r²SCAN run on SrAcAl in P6₃/mmc finished: volume = 35.5 Å³ per atom